When mode I cleavage on (11-20) in carbon in #194 (graphitic structure, cut between atomic planes 1.23 Å apart) is calculated with rev-vdW-DF2 on rescaled r2SCAN+rVV10 geometries (remark: not checked against measurements; may depend on the slab's thickness; the clean faces are a reconstruction, which may need heat to form), the ideal work of separation to form two surfaces relaxed with (1×1) periodicity is 6.62 J m-2. When the band of the symmetric C-H stretch of CH3 bonded to Si (3 modes per cell) at the reacting site before the step O-SiMe3* + Sn(NMe2)4 → O-Sn(NMe2)3* + SiMe3(NMe2) (earlier: SiMe3(NMe2) binds at O-H and loses NMe2 as HNMe2) on α-cristobalite SiO2(101) with 4.9 single silanols per nm² (1.6 nm² cell) is calculated with r2SCAN+rVV10, the average bond length for the stretching mode is 1.095 Å and the Cartesian IFC between the bonded atoms in the bond direction is 30.0 eV/Å². We ran optB88-vdW//rev-vdW-DF2 on MoO2I2* dissociation to MoOI2* + O* on NH/Mo(110) with 10.7 NH species/nm² (1.12 nm² cell) (remark: the same calculation in rev-vdW-DF2 missed its lab check on clean surfaces' barriers; the layer rearranges into a higher form than its reference, and a lower one may exist; the saddle has no imaginary mode on a rigid slab) and found that its reaction barrier measured from the adsorbed reactant is 0.32 eV. When a-In-Ga-O (In:Ga = 1:1) containing an H_i defect (180-atom sample no. 4, Fermi level at the conduction band minimum, against ½H2) is calculated with HSE06 (relaxed in HSE06) (remark: a learned potential made the glass; the activation energy is too high, to judge by measurements), the ΔEf(min) + ΔEm(long-range) for charge state +1 is 0.26 eV.